Calculated properties

| Formula | Space group | Theory | Net magnetic moment [μB per atom] |
|---|---|---|---|
| Co4InNb | F-43m, cubic | r²SCAN | 1.0 |
| PdTe2V | Pmna, orthorhombic | r²SCAN+rVV10 | 0.0 |
| GdKTe2 | R-3m, rhombohedral | r²SCAN+rVV10 | 0.0 |
| Mn9Ta2Zr | R-3m, rhombohedral | r²SCAN | 0.0 |
| PdY3 | Pnma, orthorhombic | r²SCAN | 0.2 |
| LaRhSbO6 | P312 | r²SCAN | 0.1 |
| Ba2I8Np | C2/m, monoclinic | r²SCAN+U | 0.0 |
| CoMnSnTi | F-43m, cubic | r²SCAN | 1.0 |